When an O atom (of a hydroxyl; neighbours In at 2.31 Å (which has 4 O), In at 2.40 Å (6 O), In at 2.46 Å (7 O), In at 2.57 Å (6 O); H at 0.976 Å; 0.98 Å from the defect) at interstitial H (charge -1; as a hydroxyl; nearest metals Zn at 2.3 Å, In at 2.5 Å, In at 2.6 Å, In at 2.7 Å and In at 2.9 Å) in a-InGaZnO4 (cooling rate 270 K/ps) is calculated with r2SCAN ΔSCF (remark: a learned potential made the glass; metals trap two of the electrons, and in HSE06 such forms are almost never as stable as charge +1; without the cell's charged background, about 0.2 eV higher per unit of positive charge), the core-level O 1s binding-energy shift (relative to its element's mean in the defect-free film) is 1.00 eV.

We ran r2SCAN molecular dynamics on the recoil ejection of O from the surface of SiO2(101) (α-cristobalite) with a surface F density of 4.9 nm⁻² (kick 25° from the outward normal at a random open azimuth to the O atom, which has 2 O-Si bonds to the surface and lies 1.42 Å below the highest atom, 1.63 nm² cell at 0 K, one trajectory after a recoil of 14.03 eV) and found that its magnetic moment within the O's atomic spheres (at 57.24 fs) is 1.53 μB.

We ran harmonic transition-state theory on optB88-vdW//rev-vdW-DF2 on the elementary step RuH(PF3)* + * → RuH* + PF3* on Ru(0001) (remark: the same calculation in rev-vdW-DF2 missed its lab check on barriers; the barrier may be far too high, as the path may not begin at the reactant's lowest pose; the path may not begin at the reactant's pose; the saddle is mainly another motion than the bond's breaking) and found that its log10 of the backward rate constant in s⁻¹ (300 °C, per site at unit coverages) is 8.3.

When the reaction O-MoF5* + H2O → O-MoF4(OH)* + HF (co-reactant's ligand exchange; following O-H* + MoF6 → O-MoF5* + HF; the grafted Mo is bonded to two O of the surface) on hydroxylated monoclinic-phase HfO2 (-111), OH site density 2.3 per nm² terminal plus 2.3 per nm² bridging (lateral cell area of 1.31 nm²) is calculated with r2SCAN+rVV10 (remark: the reference surface relaxed to a lower form), the zero-point correction to the activation barrier (from the adsorbed state) is -0.05 eV, the zero-point correction to the transition-state energy (relative to the separated reactants) is 0.06 eV, the zero-point correction to the adsorption energy before reaction is 0.11 eV and the zero-point correction to the reaction energy (from the separated reactants to the separated products) is -0.01 eV.

When the reaction Si2H6(g) → Si2H5* + H* (dissociative adsorption) at the two atoms of one dimer (bare Si and bare Si) on clean Si(001)-(2×1) under +3.0% biaxial strain (lateral cell area of 2.51 nm²) is calculated with r2SCAN+rVV10, the zero-point correction to the activation barrier (from the adsorbed state) is 0.00 eV, the zero-point correction to the transition-state energy (relative to the separated reactants) is 0.02 eV, the zero-point correction to the adsorption energy before reaction is 0.02 eV and the zero-point correction to the reaction energy (from the separated reactants to the product) is 0.04 eV.